{"formula": "HfSiO4", "sg": "I41/amd", "case": "Al on Si's site next to F on O's site, charge +1, spin 1/2, about C1 symmetry, nucleus: O with 1 Al at 1.79 Å and 2 Hf at 2.20 to 2.36 Å, with the most spin", "xc": "HSE", "integrated p spin density inside the atomic PAW sphere [electrons]": 0.661}
{"formula": "the aqueous cleavage of the In-O bond of In(OH)2(H2O)-OIn(OH)2(H2O) (a cluster model of In2O3) by two HF", "case": "3 further explicit waters, etchant at 1 mol/L, its parts already together, an alternative to the lowest path found, a path on which the metal first binds the new group", "xc": "ωB97M-V/C-PCM//B3LYP-D4", "remark": "this method missed its lab check; the metal has fewer neighbors than in many solids, so may react far more easily than its film; the metal may hold too few waters; ωB97M-V's barriers on metals are below measured ones; forms with a further bridge, which can be much lower, were left out", "Gibbs free energy of activation ΔG‡ at 25 °C for the greatest climb from the reactants or any previously reached minimum [kJ/mol]": 59.5}
{"formula": "4H-silicon carbide", "case": "nearest-neighbor F_i–C_i pair, energetically preferred configuration in each charge state", "xc": "r²SCAN", "remark": "not checked against measurements", "relaxation volume in charge state -3 with the Fermi level at the valence band maximum [Å^3]": 20.7, "relaxation volume of the defect with charge -3, electron chemical potential at the CBM [Å^3]": 19.6, "∂E^f/∂ε_biax, (001) plane, tensile ε > 0, q = -3, EF = VBM [meV/%]": -490, "lowest slope of formation energy vs. tensile strain among defect orientations, uniaxial stress along [100], charge -3, Fermi level at the valence band maximum [meV/%]": -279, "formation energy change per unit tensile strain under [100] uniaxial stress, highest value over orientations, q = -3, EF at the valence band maximum [meV/%]": -30}
{"formula": "aqueous conversion of [In(C6H6O7)(H2O)4]⁺ (pentagonal bipyramidal, singlet, ligand bound by 1 alcohol OH and 2 carboxyl O, protonated at carboxyl O and coordinated alcohol O) to [In(C6H6O7)(H2O)4]⁺ (octahedral, singlet, ligand bound by 1 alcohol O and 1 carboxyl O, protonated at carboxyl O ×2)", "case": "ligand, in any protonation state: citrate", "xc": "r²SCAN-D4/SMD//B3LYP-D4 with no outer waters", "remark": "not checked against measurements", "standard ΔG at 25 °C [kJ/mol]": -15.3}
{"formula": "4-atom Pt nanocluster on a bare rutile TiO2(110) support", "case": "prior to any reaction with the substrate", "xc": "GGA-PBEsol", "remark": "the same calculation in r2SCAN+rVV10 missed its lab check; depends on the slab's thickness", "energy of the non-flat (heaped or upright) geometry referenced to the flat-lying geometry [eV]": 0.11}
{"formula": "homobilayer of antiparallel GaSe-type InTe in the AbbA BaaB configuration", "case": "atomic planes listed from the bottom, A/B/C for anions and a/b/c for cations", "xc": "rev-vdW-DF2", "remark": "not checked against measurements", "computed band gap Eg [eV]": 0.9}
{"formula": "amorphous Ga-Zn-O with Ga:Zn = 5:1", "case": "O vacancy (charge +1; the missing O was bonded to 4 Ga; nearest metals Ga at 1.8 Å, Ga at 2.0 Å, Ga at 2.2 Å, Ga at 2.4 Å and Ga at 3.0 Å)", "xc": "HSE06 on r²SCAN geometries", "remark": "not checked against measurements; a learned potential made the glass; this form is never the stable one in HSE06", "RMS field spread σB of the whole In, Ga and H EPR hyperfine pattern about its center of gravity [mT]": 131.3, "rms width of the whole ESR spectrum from In, Ga and H hyperfine coupling with the dominant nucleus omitted [mT]": 7.0, "spin PR (fraction of the ~170-atom supercell)": 0.023}
{"formula": "(-111)-oriented monoclinic HfO2 after surface hydroxylation (2.3 × 10¹⁴ terminal and 2.3 × 10¹⁴ bridging OH groups/cm²)", "case": "surface Hf atom (bonded to 6 O, and to N of the adsorbate; 1.8 Å below the adsorbate-free surface's top heavy atom) beside the adsorbed product of the step O-Zr(C5H5)(NMe2)2* + H2O → O-Zr(C5H5)(NMe2)(OH)* + HNMe2 (earlier: ZrCp(NMe2)3 binds at O-H and loses NMe2 as HNMe2), coverage = 0.76/nm2", "xc": "PBEsol ΔSCF on r²SCAN+rVV10 geometries", "remark": "its lab check passed, but had no case like this; its calibration, in a metal, may not carry over; the product may have lower forms; less sure for a transition metal in a compound", "binding energy Eb of the hafnium 4f7/2 level with respect to the vacuum level of the surface without adsorbates (calibrated to one measured line) [eV]": 20.98}